Simulation summary

1. YSc3Ni4 (space group R-3m, #166): DFT-r2SCAN avg. Bader vol. (Y) 15.2 Å^3, avg. Bader vol. (Sc) 11.1 Å^3, avg. Bader vol. (Ni) 21.0 Å^3
2. CaPdZnGe2 (space group I-4m2, #119): DFT-r2SCAN avg. Bader vol. (Ca) 13.9 Å^3, avg. Bader vol. (Pd) 21.1 Å^3, avg. Bader vol. (Zn) 14.9 Å^3, avg. Bader vol. (Ge) 21.5 Å^3
3. Zn3Ga2Sn (space group C2/m, #12): DFT-r2SCAN avg. Bader vol. (Zn) 15.3 Å^3, avg. Bader vol. (Ga) 19.3 Å^3, avg. Bader vol. (Sn) 26.3 Å^3
4. C11H11NO4 (space group P-1, #2): r²SCAN+rVV10 avg. Bader vol. (C) 9.0 Å^3, avg. Bader vol. (H) 4.5 Å^3, avg. Bader vol. (O) 16.8 Å^3, avg. Bader vol. (N) 12.5 Å^3
5. Ba3Au3Zn (space group C2/m, #12): DFT-r2SCAN avg. Bader vol. (Ba) 29.7 Å^3, avg. Bader vol. (Au) 36.3 Å^3, avg. Bader vol. (Zn) 21.8 Å^3
6. RbAg2HfBr8 (space group P-1): r²SCAN+rVV10 avg. Bader vol. (Rb) 29.4 Å^3, avg. Bader vol. (Ag) 20.5 Å^3, avg. Bader vol. (Hf) 12.4 Å^3, avg. Bader vol. (Br) 35.4 Å^3
7. SrCa2LaTe4 (space group P2/m, #10): r²SCAN+rVV10 avg. Bader vol. (Sr) 20.0 Å^3, avg. Bader vol. (Ca) 14.9 Å^3, avg. Bader vol. (La) 24.9 Å^3, avg. Bader vol. (Te) 48.1 Å^3
8. LaScAl4 (space group R-3m, #166): DFT-r2SCAN avg. Bader vol. (La) 22.9 Å^3, avg. Bader vol. (Sc) 13.9 Å^3, avg. Bader vol. (Al) 21.4 Å^3